Calculated properties

Crystal  Space group  System  Theory  Remark  Result
PPdTi(0 0 1)  Pnma, No. 62  film 14.6 angstroms in thickness  PBEsol  -  mean density of states in a window of roughly ±0.2 eV centred on E_F 0.892 states/eV per atom
ordered NbW0.5Mo0.5  -  (110) slab, ca. 9 Å thick  PBEsol  -  mean density of states in a window of roughly ±0.2 eV centred on E_F 0.900 states/eV per atom
Mo5W2  I4/mmm, No. 139  -  LDA  doubtful  mean density of states in a window of roughly ±0.2 eV centred on E_F 0.552 states/eV per atom
FeZn2(0 0 1)  I4_1/amd, No. 141  film 16.3 angstroms in thickness  r2SCAN  -  mean density of states in a window of roughly ±0.2 eV centred on E_F 0.428 states/eV per atom; spin polarization near E_F -32.69 %; highest spin magnetic moment among all atomic sites 2.936 Bohr magnetons
AgIr3Sc4  R-3m, No. 166  -  PBEsol  -  mean density of states in a window of roughly ±0.2 eV centred on E_F 0.494 states/eV per atom; modulus of rigidity (Hill average) 49.93 GPa; polycrystalline Young's modulus (Hill) 135.2 GPa; elastic stiffness c11 235.3 GPa; elastic stiffness c12 125.9 GPa; elastic stiffness c13 106.0 GPa
HfCoSi2  Cmcm  (001) surface, 7.8 Å film  r2SCAN  -  mean density of states in a window of roughly ±0.2 eV centred on E_F 0.474 states/eV per atom
Co9Nb2Ta(0001)  R-3m, No. 166  film 18.5 angstroms in thickness  SOGGA  -  mean density of states in a window of roughly ±0.2 eV centred on E_F 0.953 states/eV per atom; spin polarization near E_F -22.89 %; highest spin magnetic moment among all atomic sites 1.038 Bohr magnetons
NiPTi(0 0 1)  Pnma, No. 62  film 6.9 angstroms in thickness  PBEsol  -  mean density of states in a window of roughly ±0.2 eV centred on E_F 0.853 states/eV per atom; spin polarization near E_F 8.53 %; highest spin magnetic moment among all atomic sites 0.455 Bohr magnetons
Ba2Mg6Sn3(10-10)  P-62m, No. 189  film 7.6 angstroms in thickness  HSE06  -  mean density of states in a window of roughly ±0.2 eV centred on E_F 0.289 states/eV per atom
NiRu4V3(1 0 0)  I4/mmm, No. 139  film 8.4 angstroms in thickness  BEEF-vdW  -  mean density of states in a window of roughly ±0.2 eV centred on E_F 1.152 states/eV per atom
IrPtTi(11-20)  P6_3/mmc, No. 194  film 8.7 angstroms in thickness  HSE06  -  mean density of states in a window of roughly ±0.2 eV centred on E_F 0.387 states/eV per atom
Cu3Ge  Pm-3m  (311) surface, 11.0 Å film  HSE06  -  mean density of states in a window of roughly ±0.2 eV centred on E_F 0.279 states/eV per atom
Hf3Pt2Sc  -  (110) slab, around 8 Å in thickness, indices relative to the ordered structure's axes, outermost Sc exchanged for Y  HSE06  -  mean density of states in a window of roughly ±0.2 eV centred on E_F 0.531 states/eV per atom
Zr4ZnSb  P4/mcc  (101) surface, 6.5 Å film  r2SCAN  -  mean density of states in a window of roughly ±0.2 eV centred on E_F 1.101 states/eV per atom
Ag2AuPt(11-20)  P-6m2, No. 187  film 5.6 angstroms in thickness  PBEsol  -  mean density of states in a window of roughly ±0.2 eV centred on E_F 0.525 states/eV per atom
AsHfRh(10-10)  P-62m, No. 189  film 17.2 angstroms in thickness  r2SCAN  -  mean density of states in a window of roughly ±0.2 eV centred on E_F 0.475 states/eV per atom
GeHf(0 0 1)  Fm-3m, No. 225  film 10.7 angstroms in thickness  r²SCAN+SOC  -  mean density of states in a window of roughly ±0.2 eV centred on E_F 0.218 states/eV per atom
BaLa2Pt(11-20)  R-3m, No. 166  film 8.4 angstroms in thickness  PBEsol  -  mean density of states in a window of roughly ±0.2 eV centred on E_F 1.686 states/eV per atom
AsCuFr(0 1 0)  C2/m, No. 12  film 4.1 angstroms in thickness  PBEsol  -  mean density of states in a window of roughly ±0.2 eV centred on E_F 1.165 states/eV per atom
RuCuAl2  Fm-3m  (110) surface, 8.4 Å film  r²SCAN+SOC  -  mean density of states in a window of roughly ±0.2 eV centred on E_F 0.395 states/eV per atom
AgCu2Pt(1 1 0)  P4/mmm, No. 123  film 7.9 angstroms in thickness  rev-vdW-DF2  doubtful  mean density of states in a window of roughly ±0.2 eV centred on E_F 0.482 states/eV per atom
Fe2Si4Zr3  -  (010) slab, thickness t ≈ 8 Å (ordered-cell indices)  HSE06  -  mean density of states in a window of roughly ±0.2 eV centred on E_F 0.302 states/eV per atom; spin polarization near E_F -0.34 %; highest spin magnetic moment among all atomic sites 2.777 Bohr magnetons
AlFeMnV(1 1 0)  F-43m, No. 216  film 8.0 angstroms in thickness  rev-vdW-DF2  doubtful  mean density of states in a window of roughly ±0.2 eV centred on E_F 0.992 states/eV per atom; spin polarization near E_F -33.03 %; highest spin magnetic moment among all atomic sites 2.735 Bohr magnetons
CoGeNb(0 0 1)  Pnma, No. 62  film 7.1 angstroms in thickness  PBEsol  -  mean density of states in a window of roughly ±0.2 eV centred on E_F 1.151 states/eV per atom